First-principles data

At the r²SCAN level, Mg3Te2Se (Immm, No. 71) shows a mh* (harmonic average over directions) of 0.512 m_e. According to vdW-DF3-opt2, BiO2 (C2/c, No. 15) (-2.4% [100] uniaxial strain, lateral dimensions fixed) has an energy difference ΔE with respect to the unstrained lattice of 5.388 meV/atom and a uniaxial stress σ (positive in tension) of -4.726 GPa. According to MS2, K2Li4BiAs (Pmm2, No. 25) has a formation energy per atom of -0.5 eV/atom. At the MGGAC level, RaGaO6I (P312, No. 149) shows a mh* (harmonic average over directions) of 2.264 m_e. According to LDA, LiLu2RuO6 (P2_1/c, No. 14) (uniaxially strained by -2.4% along [010]) has a magnetic moment per atom of 0.3 μ_B/atom. According to HSE06, Ba2Ag2AsSb (P-6m2) has a min. optical phonon freq. at Γ (imag. as negative) of 58.49 cm⁻¹. According to LDA, Sr3La4O9 (R32) has a calculated bandgap energy of 2.9 eV. At the PBEsol+D3(BJ) level, CaAl2Te4 (I422, No. 97) shows a calculated bandgap energy of 1.3 eV. At the r²SCAN level, TiNb2Pt (Ama2, No. 40) shows an electron-phonon resistivity at 300 K of 44 μΩ cm. According to GGA-PBEsol, Ba3B2Ti3O12 (P-62m, No. 189) (+1.6% biaxial strain in (0001), no Poisson relaxation) (remark: without LO-TO splitting) has a highest-frequency Γ mode without LO–TO splitting of 1278 cm⁻¹. According to MS-B86bl, CdZn2HgSe3Te (Cm, No. 8) (remark: doubtful: it includes the strain energy of another functional's geometry) has an alloy formation enthalpy from the Cm parent compounds CdZn3Se3Te and CdHg3Se3Te of 4.332 meV/atom. At the HSE06 level, Sr2PbO4 (P2_1/m, No. 11) shows a min. optical phonon freq. at Γ (imag. as negative) of -75.13 cm⁻¹. At the PBEsol on HSE06 bands+SOC level, LiGaSe2 (P-4m2, No. 115) shows a directionally averaged electron mobility at 300 K of 378.3 cm2/V·s, a mobility of electrons within the basal plane at T = 300 K of 376.6 cm2/V·s, an electron mobility along the c axis at 300 K of 381.7 cm2/V·s, a hole mobility at 300 K averaged over x, y and z of 40.06 cm2/V·s, a basal-plane hole mobility at 300 K of 44.42 cm2/V·s and a c-axis hole mobility at 300 K of 31.33 cm2/V·s. According to vdW-DF-cx, Ti3Sn (Pm-3m) has an average volume per atom of 17 A^3/atom. According to HSE06, NaSr2AsO (P4/mmm, No. 123) has an average volume per atom of 23 A^3/atom. At the GGA-PBEsol level, Y4AsP2Se (P2/m, No. 10) shows a mean density of states in a window of roughly ±0.2 eV centred on EF of 0.209 states/eV per atom. According to PBEsol+SOC, ordered Hf0.75Ti0.25Zn (Im-3m, No. 229) has a mean density of states in a window of roughly ±0.4 eV centred on EF of 0.555 states/eV per atom. According to rSCAN, ZrGe (P6_3/mmc, No. 194) has a formation energy per atom of -0.9 eV/atom. At the r²SCAN level, LaCuS2 (Pmma, No. 51) shows a min. optical phonon freq. at Γ (imag. as negative) of 29.76 cm⁻¹. According to HSEsol, C54 TiSi2 (uniaxially strained by +2.4% along [100]) has a calculated bandgap energy of 0.0 eV. Experiment gives unstrained TiSi2 (face-centred orthorhombic, Fddd) a band gap of 0 eV (a metal, no gap). At the r²SCAN level, In3AlP2Sb2 (Pm, No. 6) shows an a-axis lattice constant of 6.074 Å, a lattice constant b of 4.305 Å, a unit cell dimension c of 8.710 Å, a calculated density of 4.935 g/cm³, an avg. NN distance rNN of 2.552 Å and a β (conventional cell) of 90.27 degrees. At the PET-OMAD-S (machine-learned potential) level, CsGaSe2 (C2/c, No. 15) shows an incompressibility of 13 GPa. At the GGA-PBEsol level, CsLiMgS2 (I-4m2, No. 119) (remark: without LO-TO splitting) shows a highest-frequency Γ mode without LO–TO splitting of 398 cm⁻¹. According to r²SCAN, Pd2Te (P6_3/mmc, No. 194) has a mean density of states in a window of roughly ±0.2 eV centred on EF of 0.592 states/eV per atom.